Computed values

Q: What does HSE06 ΔSCF on r2SCAN geometries give for an O atom (neighbours Ga at 1.77 Å (which has 5 O), Ga at 1.82 Å (5 O); 2.56 Å from the defect) at interstitial H (charge -1; as H on metal; nearest metals In at 1.8 Å, In at 2.2 Å, In at 2.8 Å, Ga at 3.6 Å and In at 3.6 Å) in a-InGaZnO (In:Ga:Zn = 3:1:1) (remark: not checked against measurements; a learned potential made the glass; the structure isn't a minimum in HSE06; usually not the lowest form at this charge; includes a lasting rearrangement of the glass; without the cell's charged background, about 0.2 eV higher per unit of positive charge)?
A: The O 1s BE shift vs. mean O BE of the defect-free film is -1.07 eV.

Task: estimate the ωB97M-V/SMD//B3LYP-D4 result for the aqueous cleavage of the In-O bond of In(OH)2(H2O)-OSn(OH)3 (a cluster model of an oxide of In, Ga, Zn or Sn, such as IGZO or ITO) by OH⁻ (3 further explicit waters, etchant at 1 mol/L, hydrolysis) (remark: this method missed its lab check; includes the metal's uptake of water; the metal may hold too few waters; forms with a further bridge, which can be much lower, were left out).
Answer: G_rel(TS) referenced to separated reactants, In-O bond cleavage plus H transfer, 25 °C -93.9 kJ mol⁻¹

Q: What does HSE06 give for Li on Ga's site next to Si on Ga's site in wurtzite GaN (P63mc) (in its lowest form at each charge) (remark: not checked against measurements)?
A: The ΔE_f (q = 0) at a hydrostatic volume change ΔV/V_0 = -1.5% is -64 meV, the ΔE_f (q = 0) at a hydrostatic volume change ΔV/V_0 = +1.5% is 52 meV, the change in defect formation energy at -2% biaxial strain in the (001) plane for charge state 0 is -107 meV, the change in defect formation energy at +2% biaxial strain in the (001) plane for charge state 0 is 46 meV, the ΔE_form (-1% strain, uniaxial stress ∥ [100], q = 0, most stable orientation) is -16 meV and the ΔE_form (+1% strain, uniaxial stress ∥ [100], q = 0, most stable orientation) is 8 meV.

Q: What does RPBE give for PH₃/RuO₂(110), clean surface (coverage 0.85 per nm², reacted: split into PH2 (on O and Ru) and H (on Ru), 1 P-H bond opened) (remark: the same calculation in r2SCAN+rVV10 missed its lab check; the slab's magnetism is unchecked; other products may be lower)?
A: The ΔE_ads, reactive, from the gas phase (exothermic < 0) is -1.14 eV.

Q: What does HISS give for interstitial H in amorphous In-Hf-Zn oxide (In:Hf:Zn = 3:1:2) (Fermi level at the conduction band minimum, against ½H2) (remark: a learned potential made the glass; not checked against measurements; some of its traps are shallow in r2SCAN, and may ionise in a larger cell)?
A: The site-to-site standard deviation of the formation energy in charge state -1 is 0.42 eV.

Q: What does PBEsol give for diffusion of interstitial Pd in zincblende GaP (path: the lowest for long-range travel, charge 0) (remark: not checked against measurements)?
A: The barrier height for migration is 0.44 eV, the ΔV_m (> 0 if the migration barrier rises under compression) is 2.5 Å3, the lowest slope of migration energy vs. tensile biaxial strain in the (001) plane among hop orientations is -18 meV/%, the dE_m/dε for in-plane biaxial strain, (001) plane (ε > 0 in tension, max. over orientations) is -9 meV/%, the smallest signed change in migration barrier per unit tensile strain over all orientations, uniaxial stress along [110] is -20 meV/% and the (∂E_m/∂ε)_max over orientations, uniaxial stress along [110], tension positive is 12 meV/%.

Task: estimate the DD-RSH-CAM result for a substitutional Cr impurity at the Ge site in Ge₄Se₃S (P1̄) (an ordered alloy, on the 2i site with 1 S + 2 Se neighbours at a mean 2.53 Å).
Answer: nearest-neighbour distance d_NN of Cr (neighbour: S), charge 0 2.46 Å and Cr off-site displacement, q = 0 0.62 Å

Q: What does r2SCAN+rVV10 give for Ag adatom on free-standing 1L 1H-WSe₂ with one V_W point defect (remark: not checked against measurements; leaving the opening costs more)?
A: The energy barrier for passing through the monolayer from its lowest-energy site is 0.06 eV.

Task: estimate the r2SCAN result for an O atom (bonded to 3 In and 1 Ga; 3.01 Å from the defect) at an O vacancy (charge 0; the missing O was bonded to 2 In and 2 Ga; nearest metals Ga at 1.7 Å, In at 1.9 Å, Ga at 2.6 Å, In at 2.7 Å and Ga at 3.6 Å) in amorphous In-Ga-Zn oxide (In:Ga:Zn = 2:3:1) (remark: such values missed their lab check; a learned potential made the glass).
Answer: ¹⁷O quadrupolar coupling constant C_Q -3.24 MHz and electric-field-gradient (EFG) asymmetry η 0.53

Q: What does LAK on r2SCAN geometries give for an O atom (bonded to 1 In and 2 Ga; 2.71 Å from the defect) at interstitial H (charge -1; as H on metal; nearest metals Ga at 1.7 Å, Ga at 1.9 Å, In at 3.3 Å, Ga at 3.4 Å and Ga at 3.4 Å) in indium gallium oxide (amorphous, 1 In per 2 Ga) (remark: such values missed their lab check; a learned potential made the glass; usually not the lowest form at this charge)?
A: The ¹⁷O quadrupolar coupling constant C_Q is 4.52 MHz.

Task: estimate the r2SCAN result for a substitutional Pt impurity at the Zr site in m-ZrO₂ (net spin 0 μB at charge -2 and 1 μB at charge -3) (remark: one charge is never the lowest (negative U); one charge would lose its carrier to a band; this method missed its lab check).
Answer: (3-/2-) CTL above the VBM 4.23 eV and (3-/2-) CTL below the CBM -0.08 eV

Task: estimate the ωB97X-D3(BJ) result for the vapor-phase conversion of IrH(PF₃)₃ into IrH(NH₂)₂(PF₃)₃ via N₂H₄ oxidative addition (remark: a species has a lower, rearranged form; a species is a high-lying triplet, not what would really form).
Answer: r(N···N) in the product, broken bond 3.88 Å, residual Mayer bond order of the cleaved N-N bond in the product 0.13, interatomic distance R(Ir-N) of the newly created bond in the product 1.97 Å, Mayer bond order of the product's new iridium–nitrogen bond 1.05 and q(Ir) (Hirshfeld, product) 0.03 e

Q: What does harmonic transition-state theory on RPBE//rev-vdW-DF2 give for the reaction SiCl₂I₂* → SiClI₂* + Cl* on Si-terminated ZrSi₂(021) (axes c < a < b) (remark: the path may rise further; only an estimate, as no saddle converged)?
A: The base-10 logarithm of the per-site reverse rate constant in s⁻¹ at 300 °C and unit coverages is 0.7 and the log10 of the reactive sticking coefficient at 300 °C is -9.5.

Task: estimate the RPBE on r2SCAN geometries result for Na-for-Zr substitution in amorphous ZrB₂ (mean over sites) (remark: not checked against measurements; a learned potential made the glass).
Answer: substitution energy with bulk Na and bulk Zr as reference states 2.98 eV

Task: estimate the rev-vdW-DF2 result for the band of the O-H stretch of weakly hydrogen-bonded OH bonded to Si (2 modes per cell) at the reacting site after the step O-H* + SiMe3(NMe2) → O-SiMe3* + HNMe2 on (101) surface of α-cristobalite SiO₂ with 4.9 Q³ silanols/nm² (1.6 nm² cell) (remark: the product may have lower forms).
Answer: average bond length for the stretching mode 0.974 Å

Task: estimate the LC-ωPBE-D3(BJ)/SMD//B3LYP-D4 result for aqueous-phase scission of the tantalum–oxygen bond in TaO(OH)₂-OTaO(OH)₂ (a molecular model for Ta₂O₅) by the HF₂⁻ ion (1 further explicit water, etchant at 1 mol/L, a path on which the metal first binds the new group) (remark: this method missed its lab check; includes the metal's uptake of water; the metal may hold too few waters; with so few waters the separated reactants lie too high, so the etchant seems too reactive; forms with a further bridge, which can be much lower, were left out).
Answer: G_rel of the product complex (25 °C, reference: infinitely separated reactants) -78.1 kJ mol⁻¹

Q: What does PBEsol + harmonic transition-state theory on rescaled r2SCAN geometries and vibrations give for diffusion of interstitial S in MoN (Pnma) (at rest S takes a site of N and pushes that atom out, in the fastest direction, along [010], under 1 bar of S2, as if the solution stayed dilute and no compound formed) (remark: not checked against measurements; the defect's cell may have distorted, which slightly raises its energy; the small cell strains the interstitial, raising its energy; the barrier along one axis is at rougher settings; a lower path may have been missed)?
A: The log10 P (permeability in atoms/m/s, T = 100 °C) is -91.5, the log10 P (permeability in atoms/m/s, T = 400 °C) is -43.2 and the log10 P (permeability in atoms/m/s, T = 800 °C) is -20.7.

Q: What does RPBE//rev-vdW-DF2 give for Al(CH₃)₂Cl* dissociation into Al(CH₃)₂* and Cl* on Al-terminated Al₃Ti(110) with 6.4 preadsorbed I atoms per nm² (1.4 nm² cell) (remark: the surface itself rearranges; the layer rearranges into a lower form than its reference; an adsorbed state may be short-lived; the layer has a lower arrangement that the search missed; the saddle has no imaginary mode on a rigid slab; counts from the reactant's rearranged layer; the top may be too high, as its layer is in a higher form than the reactant's; the reactant is unbound in this method, so this means little)?
A: The activation energy from the adsorbed reactant is 0.94 eV.

Q: What does r2SCAN give for a pair made of the Al vacancy and N in an interstitial position in Al₂Y (Fd3̄m) (remark: not checked against measurements)?
A: The E_f − E_f,min for N sites, Al-rich limit bounded by zero native defect formation energy is 2.27 eV, the E_f − E_f,min for N sites, Y-rich limit bounded by zero native defect formation energy is 0.93 eV and the formation energy above that of the most favorable N site, for chemical potentials at the middle of their allowed range is 1.60 eV.

Task: estimate the optB86b-vdW on r2SCAN geometries result for Li migration by the vacancy mechanism in ScAl (Pm-3m) (on Sc's site, paired with a vacancy of Sc) (remark: not checked against measurements).
Answer: vacancy–solute binding energy, positive for attraction 0.03 eV

Q: What does HSE06 on r2SCAN+rVV10 geometries give for germanium and titanium co-doped ZrO₂, antipolar orthorhombic phase (Pbca), at 3.12% and 3.12% of cation sites, respectively (stress-free, one quasi-random Zr30GeTiO64 cell) (remark: not checked against measurements)?
A: The calculated band gap (counting any defect levels) is 4.7 eV.

Task: estimate the ωB97M-V/SMD//B3LYP-D4 with no outer waters result for [Cu(C₆H₅O₃)(H₂O)] in water (distorted T-shaped, singlet, ligand bound by 1 carbonyl O and 1 phenolic O; ligand, in any protonation state: maltolate).
Answer: q_IAO(Cu) 0.72 e, intrinsic atomic orbital charge on the maltolate ligand -0.82 e, IAO-derived charge of the aquo ligand 0.10 e and net atomic charge of the most positive H from IAO population analysis 0.442 e

Task: estimate the RPBE ΔSCF on r2SCAN+rVV10 geometries result for a C atom (bonded to H and 2 C) of intact adsorbed 2,2,6,6-tetramethyl-3,5-heptanedione (enol) on Ru(0001)-(2×2) with 0.25 ML of O in hcp sites (coverage 0.57 per nm²) (remark: its lab check passed, but had no case like this).
Answer: C 1s BE (vs. E_F, one-point calibration to experiment) 284.07 eV

Q: What does harmonic transition-state theory on r2SCAN+rVV10//rev-vdW-DF2 give for the elementary step *CH₃CH(CH₃)O → *CH₃CH(CH₂)O + *H on the Si/Ti-terminated (131) facet of TiSi₂ (C54 structure, a < b < c) (remark: the same calculation in rev-vdW-DF2 missed its lab check on barriers)?
A: The log₁₀ of the forward rate constant k_f (s⁻¹) at 200 °C is -1.2, the log₁₀ of the forward rate constant k_f (s⁻¹) at 300 °C is 1.1, the log₁₀ of the forward rate constant k_f (s⁻¹) at 400 °C is 2.7 and the base-10 logarithm of the per-site reverse rate constant in s⁻¹ at 300 °C and unit coverages is 2.4.

Q: What does rev-vdW-DF2 give for the surface reaction H₂O* + O* → 2 OH* on an Mo(110) slab precovered with 8.0 O adatoms per nm² (1.12 nm² cell) (remark: not checked against measurements)?
A: The Δ_rE for separately adsorbed species is -0.23 eV.

Task: estimate the LAK on r2SCAN geometries result for an O atom (bonded to 2 In and 1 Ga; 2.31 Å from the defect) at interstitial H (charge -1; as a hydroxyl; nearest metals Ga at 2.6 Å, Ga at 2.6 Å, In at 2.6 Å, Ga at 2.6 Å and In at 2.7 Å) in a-InGaZnO (In:Ga:Zn = 3:2:1) (remark: such values missed their lab check; a learned potential made the glass; it may ionize in a larger cell; metals trap two of the electrons, and in HSE06 such forms are almost never as stable as charge +1).
Answer: ¹⁷O quadrupolar coupling constant C_Q 4.61 MHz

Q: What does r2SCAN give for a Ga atom (neighbours O at 1.80, 1.87, 1.88 and 1.88 Å; nearest metal Ga at 2.87 Å; 2.11 Å from the defect) at an O vacancy (charge +2; the missing O was bonded to 2 Ga and 2 Zn; nearest metals Ga at 2.1 Å, Zn at 2.2 Å, Ga at 2.4 Å, Ga at 3.5 Å and Zn at 3.5 Å) in gallium zinc oxide (amorphous, 2 Ga per 1 Zn) (remark: not checked against measurements; a learned potential made the glass; includes a lasting rearrangement of the glass; without the cell's charged background, about 0.2 eV higher per unit of positive charge; with the core hole its sign may differ)?
A: The initial-state Ga 1s core-level binding energy shift relative to the Ga average in the defect-free film is 0.47 eV and the initial-state contribution to the Ga 1s binding energy shift, referenced to the same atom with no defect present is 0.67 eV.

Task: estimate the transition-state theory on r2SCAN+rVV10 result for the reaction Al-O + H2 → Al-H + H-O of one molecule with one Al-O bond in HfAl₂O₅ with an amorphous structure (at one 1.8 Å bond picked for a low transition state, with the attacked Al bonded to 4 O, and the leaving O to 3 Al at angles of 120° and 131° to the bond) (remark: not checked against measurements; a learned potential made the glass; other bonds change too; may be several orders of magnitude too high; the search is unsure in glasses with a metal; rough, as the saddle's unstable mode wasn't resolved; includes a lasting rearrangement of the glass; no tunnelling or back reaction).
Answer: log10 of the rate in s⁻¹, normalized per bond, at the equilibrium gas loading for 1 bar and 25 °C -7.1

Task: estimate the r2SCAN molecular dynamics result for the recoil ejection of InBr from the surface of reconstructed OH-terminated amorphous InGaZnO₄ after substitution of OH by Br at an areal density of 6.9 nm⁻² (kick along the outward normal to the group InBr as a whole, which has 3 In-O and 2 In-Br bonds to the surface and whose In lies 1.83 Å below the highest atom, 1.16 nm² cell at 0 K, one trajectory after a recoil of 8.896 eV, the departing fragment being the kicked atoms with any ligands that hung on them, less any that have broken away) (remark: a learned potential made the glass).
Answer: force pulling the departing fragment back at t = 20.04 fs 3.16 eV/Å, force pulling the departing fragment back at t = 38.04 fs 3.40 eV/Å, force pulling the departing fragment back at t = 59.04 fs 3.08 eV/Å, force pulling the departing fragment back at t = 83.04 fs 2.34 eV/Å, force pulling the departing fragment back at t = 116.04 fs 1.69 eV/Å and force pulling the departing fragment back at t = 152.04 fs 1.29 eV/Å

Task: estimate the r2SCAN+rVV10 result for a gain peak (mostly the antisymmetric C-H stretch of CH3 bonded to Si) in the infrared difference spectrum (after less before, reacting groups only, field normal to the surface, 20 cm-1 line width) of the step SiMe3Cl → SiMe3* + Cl* on adsorbate-free monoclinic HfO₂(1̄11) (1.3 nm² cell) (remark: such values missed their lab check in r2SCAN+rVV10; the product may have lower forms).
Answer: ω_harm 3080 cm-1

Q: What does LC-ωPBE-D3(BJ)/SMD//B3LYP-D4 with no outer waters give for the aqueous conversion of [Ce(C6H4O2)2(H2O)4]⁻ (distorted dodecahedral, doublet, ligand bound by 4 phenolic O) to [Ce(C6H4O2)2(H2O)2]⁻ (pentagonal pyramidal, doublet, ligand bound by 4 phenolic O) (balanced by liquid water; ligand, in any protonation state: catecholate) (remark: not checked against measurements)?
A: The standard-state Gibbs free energy change (25 °C) is -9.4 kJ mol⁻¹.

Task: estimate the LAK on r2SCAN geometries result for a Zn atom (bonded to 3 O; to 4 O without the defect; 3.99 Å from the defect) at an O vacancy (charge +2; the missing O was bonded to 2 Ga and 1 Zn; nearest metals Ga at 1.7 Å, Ga at 2.0 Å, Zn at 2.3 Å, Ga at 2.6 Å and Ga at 2.7 Å) in gallium zinc oxide (amorphous, 1 Ga per 1 Zn) (remark: such values missed their lab check; a learned potential made the glass).
Answer: QCC C_Q for Zn-67 48.2 MHz